At the r2SCAN+rVV10//rev-vdW-DF2 level, the reaction Rh(Me-amd)(CO)2* + O* → Rh(Me-amd)(CO)* + CO2* on Rh(111) (Me-amd: N,N'-dimethylacetamidinate) (remark: the same calculation in rev-vdW-DF2 missed its lab check; the saddle is only one stage's, and another may be higher; DFT didn't follow the whole path; the slab's lower magnetic state isn't used) shows an activation barrier from the separately adsorbed reactants of 1.78 eV. At the rev-vdW-DF2 level, the reaction CH3CH* + O* → CH3C* + OH* on Ru(10-15) (remark: this method missed its lab check) shows an activation barrier from the separately adsorbed reactants of 1.45 eV. At the r2SCAN+rVV10//rev-vdW-DF2 level, NiCl2* + SiI3* → NiCl* + SiClI3* on NiSi2(111) (Si termination) (remark: the same calculation in rev-vdW-DF2 missed its lab check; only an estimate, as no saddle converged; the top lies below the separated reactants or products) shows an activation barrier from the separately adsorbed reactants of 0.15 eV. According to r2SCAN+rVV10//rev-vdW-DF2, the reaction Mo(C2H5)Cl3* + H* → MoCl3* + C2H6* on Mo(110) (remark: the same calculation in rev-vdW-DF2 missed its lab check; a bond is so stretched that an adsorbate may be little more than its pieces; further bonds break past the saddle; the top lies below the separated reactants or products) has an activation barrier from the separately adsorbed reactants of 0.97 eV. According to RPBE//rev-vdW-DF2, the reaction MoCl5* + Si* → MoCl4* + SiCl* on Si-terminated Mo5Si3(110) (remark: further bonds break past the saddle) has an activation barrier from the separately adsorbed reactants of 1.04 eV. At the r2SCAN+rVV10//rev-vdW-DF2 level, CH2NCH2* + O* → CH2NCH* + OH* on Cu(111) (remark: the same calculation in rev-vdW-DF2 missed its lab check) shows an activation barrier from the separately adsorbed reactants of 1.01 eV. At the r2SCAN+rVV10//rev-vdW-DF2 level, CH2CHC* + O* → CHCHC* + OH* on Ir(211) (remark: the same calculation in rev-vdW-DF2 missed its lab check) shows an activation barrier from the separately adsorbed reactants of 1.62 eV. At the r2SCAN+rVV10//rev-vdW-DF2 level, CHCHCCHC* + O* → CCHCCHC* + OH* on Ni(111) (remark: the same calculation in rev-vdW-DF2 missed its lab check) shows an activation barrier from the separately adsorbed reactants of 1.51 eV. At the r2SCAN+rVV10//rev-vdW-DF2 level, the reaction Ti(N(CH3)2)2Cl2* + AlH2* → Ti(N(CH3)2)2Cl* + AlH2Cl* on Al-terminated γ-TiAl(110) (remark: the same calculation in rev-vdW-DF2 missed its lab check; the slab's lower magnetic state isn't used) shows an activation barrier from the separately adsorbed reactants of 0.59 eV. At the r2SCAN+rVV10//rev-vdW-DF2 level, the Langmuir–Hinshelwood reaction HCl(a) + O(a) → OH(a) + Cl(a) on the Si-terminated (011) face of IrSi (Miller indices for b < a < c) (remark: the same calculation in rev-vdW-DF2 missed its lab check) shows an activation barrier from the separately adsorbed reactants of 0.11 eV. According to optB88-vdW//rev-vdW-DF2, the reaction Ti(N(CH3)2)CpN* + H* → TiCpN* + HN(CH3)2* on N/Ti-terminated TiN(100) (remark: the same calculation in rev-vdW-DF2 missed its lab check; the saddle is only one stage's, and another may be higher; DFT didn't follow the whole path) has an activation barrier from the separately adsorbed reactants of 1.47 eV. At the optB88-vdW//rev-vdW-DF2 level, the reaction AlH(CH3)2F* + RhF5* → Rh(CH3)F5* + AlH(CH3)F* on Al/Rh-terminated RhAl(110) (remark: the same calculation in rev-vdW-DF2 missed its lab check; a pose with a barely broken bond is lower; only an estimate, as no saddle converged) shows an activation barrier from the separately adsorbed reactants of 1.04 eV. According to rev-vdW-DF2, the reaction CH3C(CH2)N* + O* → CH3C(CH)N* + OH* on Co(0001) (remark: this method missed its lab check) has an activation barrier from the separately adsorbed reactants of 1.13 eV. According to RPBE//rev-vdW-DF2, the reaction CuI* + Al* → AlI* + Cu* on Al-terminated θ-CuAl2(001) (remark: the saddle is only one stage's, and another may be higher; a lower minimum lies just before the saddle; DFT didn't follow the whole path; the top lies below the separated reactants or products) has an activation barrier from the separately adsorbed reactants of 0.20 eV. According to r2SCAN+rVV10//rev-vdW-DF2, H2O* + Br* → HBr* + OH* on W(110) (remark: the same calculation in rev-vdW-DF2 missed its lab check) has an activation barrier from the separately adsorbed reactants of 1.41 eV. At the r2SCAN+rVV10//rev-vdW-DF2 level, Al(C2H5)3Cl* + Ti(CH3)Cl2* → Al(C2H5)2Cl* + Ti(C2H5)(CH3)Cl2* on Al3Ti(110) (Al termination) (remark: the same calculation in rev-vdW-DF2 missed its lab check; may include the slab's own magnetism; the saddle is only one stage's, and another may be higher; the barrier may be too low, as DFT didn't follow the whole path; DFT didn't follow the whole path) shows an activation barrier from the separately adsorbed reactants of 0.52 eV.